First-principles data

- the aqueous equilibrium [Ga(C2H6O7P2)(H2O)4]⁺ ⇌ [Ga(C2H6O7P2)(OH)(H2O)3] + H⁺, ligand, in any protonation state: 1-hydroxyethane-1,1-diphosphonate: r2SCAN-D4/SMD//B3LYP-D4 with 12 explicit outer waters (remark: the same calculation in ωB97M-V/SMD missed its lab check; the method's mean absolute error on like measurements is 2.6 log units) dissociation constant (pKa, 25 °C) 4.0
- reaction Ti(N(CH3)2)2(NH2)Cl* → Ti(N(CH3)2)2(NH)Cl* + H* on N/Ti-terminated TiN(100): rev-vdW-DF2 (remark: this method puts whole depositions too far uphill) reaction energy with each species adsorbed separately 0.47 eV
- wurtzite-structure Al₀.₆₇Sc₀.₃₃N with 16.7% of its cation sites occupied by Ga, (0001) film, equibiaxial strain +3%, one SQS realization, cell contents Al₂₄Sc₁₆Ga₈N₄₈: r2SCAN+rVV10 effective coordination number (ECN) of Al 4.0, d_mean(Al), bond length 1.925 Å, effective coordination number (ECN) of Sc 4.1, d_mean(Sc), bond length 2.110 Å, effective coordination number (ECN) of Ga 4.0, d_mean(Ga), bond length 1.984 Å
- tetragonal (P42/nmc) HfO2 with Gd on 12.5% of the cation sites and compensating vacancies on 3.12% of the O sites, stress-free, one quasi-random Hf28Gd4O62 cell: r2SCAN+rVV10 (remark: the tetragonal cell is distorted, and is tetragonal only on average) mass per unit volume 10.217 g/cc
- free-standing Hf₀.₅Zr₀.₅O₂ slab (parent phase: tetragonal P42/nmc, orientation: (110), cation layers: 6), orientation given in the axes of a 3.6 × 3.6 × 5.2 Å cell, Hf planes alternating with Zr planes, 1 H₂O per surface, in-plane cell area 26 Å²: r2SCAN+rVV10 (remark: not checked against measurements; it may have no barrier to the lower form; only metastable) effective co-ordination number of cation layer 1, counting inwards from each face and averaging the two 6.2, effective co-ordination number of cation layer 2, counting inwards from each face and averaging the two 6.85, effective co-ordination number of cation layer 3, counting inwards from each face and averaging the two 6.55
- zinc-blende Si₀.₅Ge₀.₅ (F-43m, cubic), germanium–silicon divacancy, atomically ordered alloy, global-minimum geometry for each charge state q: HSE06 (remark: the spin is unsure; a charge isn't stable at this strain; not checked against measurements) strain-induced change in formation energy of the defect in charge state -2 with the Fermi level at the valence band maximum, most favourable orientation, (001) biaxial strain of -2% -709 meV
- amorphous 3:1:1 indium-gallium-zinc oxide, O atom (bonded to 3 In and 1 Zn; 3.22 Å from the defect) at an O vacancy (charge 0; the missing O was bonded to 3 In; nearest metals In at 1.7 Å, In at 1.8 Å, In at 2.2 Å, In at 3.2 Å and Ga at 3.6 Å): LAK on r2SCAN geometries (remark: such values missed their lab check; a learned potential made the glass) ¹⁷O quadrupolar coupling constant C_Q 2.11 MHz
- C diffusion along the Σ5 (001) twist grain boundary in fcc Rh: r²SCAN (remark: this method missed its lab check) activation enthalpy of diffusion in the [310] direction, including any defect formation enthalpy 1.19 eV
- a-InGaZnO₄ (low density, 5.53 g/cc), O atom (bonded to 2 Ga and 1 Zn; to 1 In, 2 Ga and 1 Zn without the defect; 2.96 Å from the defect) at interstitial H (charge -1; as a hydroxyl; nearest metals Zn at 2.4 Å, Zn at 2.5 Å, Zn at 2.6 Å, In at 3.3 Å and Ga at 3.4 Å): r²SCAN (remark: such values missed their lab check; a learned potential made the glass; it may ionize in a larger cell; metals trap two of the electrons, and in HSE06 such forms are almost never as stable as charge +1; includes a lasting rearrangement of the glass) ¹⁷O quadrupolar coupling constant C_Q 5.73 MHz, electric-field-gradient (EFG) asymmetry η 0.60
- fluorinated m-HfO₂(-111) with 18.3 F/nm², ligand transfer F* + Zn(C2H5)2 → C2H5* + ZnF(C2H5), which hands C2H5 to a top Hf atom (originally bonded to 5 F and 3 O), periodic surface cell, 1.31 nm² in area: RPBE//r2SCAN+rVV10 (remark: not checked against measurements; the starting site has a lower form; the surface is metastable, as it has a lower form) energy of adsorption before the reaction step (negative if bound) 0.38 eV, overall reaction energy, separated reactants to separated products 1.30 eV, reaction energy from the separated reactants to the adsorbed products, before desorption 0.63 eV, desorption energy of the product molecule 0.66 eV
- amorphous 5:1:6 indium-gallium-zinc oxide, In atom (bonded to 6 O; to 5 O without the defect; 3.56 Å from the defect) at an O vacancy holding one H (charge -1; as H on metal; the missing O was bonded to 3 In; nearest metals In at 1.9 Å, In at 2.2 Å, In at 2.4 Å, In at 2.5 Å and Ga at 3.6 Å): r²SCAN (remark: not checked against measurements; a learned potential made the glass; it may ionize in a larger cell; metals trap two of the electrons, and in HSE06 such forms are almost never as stable as charge +1; includes a lasting rearrangement of the glass; without the cell's charged background, about 0.2 eV higher per unit of positive charge; with the core hole its sign may differ) initial-state In 1s core-level binding energy shift relative to the In average in the defect-free film -0.23 eV, change in the atom's initial-state In 1s binding energy on introducing the defect -0.42 eV
- free-standing monolayer 2H-WSe2: rev-vdW-DF2 (remark: such values missed their lab check) valence band edge position relative to vacuum -5.31 eV